underdense amorphous InGaZnO4 of density 5.53 g/cm³, metal atom (of those within 4 Å) whose 1s level changes most at interstitial H (charge +1) / r²SCAN ΔSCF (remark: not checked against measurements; a learned potential made the glass; some sites aren't minima in HSE06; some sites include a lasting rearrangement of the glass) / 1σ width of the Zn 2p core-level shift (CLS) distribution for the 11 sites where that species is Zn 0.25 eV
wurtzite AlN containing 8.33 at.% yttrium relative to total cations, (0001) film at +3% biaxial strain, one quasi-random Al44Y4N48 cell / r²SCAN+rVV10 / average Born effective charge of Al perpendicular to the c axis 2.57 e / average Born effective charge of Al along the c axis 2.75 e / average Born effective charge of Y perpendicular to the c axis 3.14 e / average Born effective charge of Y along the c axis 3.45 e / average Born effective charge of N perpendicular to the c axis -2.61 e / average Born effective charge of N along the c axis -2.81 e
reaction NbOF3(g) + e⁻ → NbF3⁻(g) + O(g) / PBE0-D3(BJ)//ωB97X-D3(BJ) (remark: not checked against measurements; a ground state's spin is unsure) / thermodynamic energy threshold E_thr at 0 K 6.64 eV
TaN (P-6m2), WC-type structure, under a constant hydrostatic pressure of 4 GPa, in shear on (0001) along [1-100], other stresses relaxed, stress and strain counted from the hydrostatic state / r2SCAN / Ta-N bond length (most elongated bond of this type) under a shear strain of 16.1% 2.529 Å / Ta-N bond length (most elongated bond of this type) under a shear strain of 17.5% 2.579 Å / Ta-N bond length (most elongated bond of this type) under a shear strain of 19.2% 2.640 Å / Ta-N bond length (most elongated bond of this type) under a shear strain of 21% 2.703 Å
the gas-phase dissociation TaMeCl4 → TaCl4 + CH3 / ωB97M-V//ωB97X-D3(BJ) (remark: not checked against measurements) / BDE at 0 K 2.29 eV
CH3CH2OH* → CH3CHOH* + H* on Co(0001) / harmonic transition-state theory on r²SCAN+rVV10//rev-vdW-DF2 (remark: the same calculation in rev-vdW-DF2 missed its lab check on barriers) / log10(kf/s⁻¹) at 200 °C 4.0 / log10(kf/s⁻¹) at 300 °C 5.4 / log10(kf/s⁻¹) at 400 °C 6.4 / lg(k_rev/s⁻¹) at 300 °C, site-normalised, unit coverages 5.8 / log10 γ at 300 °C, γ = reaction probability per gas-surface collision -4.3
Ti-alloyed polar Pca2₁ ZrO2 with Ti on 6.25% of cation sites, (001) film at -1% biaxial strain, one quasi-random Zr30Ti2O64 cell, lowest unconstrained path found for polarization reversal in 32 formula units / r²SCAN+rVV10 (remark: not checked against measurements; the path passes a structure below both polar states) / energy barrier for polarization reversal 29.8 meV per formula unit
the gas-phase reaction WOBr4 → WBr4 + O / a collision-limit estimate on ωB97M-V//PBE0-D3(BJ) (remark: not checked against measurements; unsure, as CCSD(T) disagrees) / maximum possible log10 k∞ at 200 °C, k∞ in s⁻¹ -42.0 / maximum possible log10 k∞ at 300 °C, k∞ in s⁻¹ -31.7 / maximum possible log10 k∞ at 400 °C, k∞ in s⁻¹ -24.5
*Mo(HF)NF4 → *MoNF4 + *HF on β-Mo2N(001) (Mo/N-terminated) / optB88-vdW//rev-vdW-DF2 (remark: the same calculation in rev-vdW-DF2 missed its lab check) / transition-state energy relative to the adsorbed reactant 0.27 eV
HfO2 (hafnia) (Pca21), Ti–N defect pair (Ti_Hf–N_O), in its lowest form at each charge / HSE06 (remark: not checked against measurements) / charge-state +1 relaxation volume, Fermi level pinned to the valence band edge -1.1 Å3 / ΔV_rel (q = +1, EF = EC) 0.3 Å3 / gradient of formation energy against tensile biaxial strain, (001) plane, charge +1, p-type limit (EF at VBM) 62 meV/% / strain derivative of the defect formation energy under uniaxial tension along [100], charge state +1, Fermi level at the VBM 44 meV/%
amorphous In-Ga-Zn oxide (In:Ga:Zn = 4:2:3), O atom (bonded to 3 In and 1 Ga at 2.12 to 2.29 Å), defect-free, quenched sample 3 / LAK on r²SCAN geometries (remark: such values missed their lab check; a learned potential made the glass) / NQCC C_Q for ¹⁷O 2.07 MHz
NH3 adsorbed on Ru(0001) precovered with 2.9 tmm per nm², 1.02 nm² cell, tmm: trimethylenemethane / optB88-vdW//rev-vdW-DF2 (remark: the same calculation in rev-vdW-DF2 missed its lab check on clean surfaces) / ΔE_ads (negative for stable adsorption) -0.24 eV / change in E_ads with respect to the pristine surface (positive = less strongly bound) 0.92 eV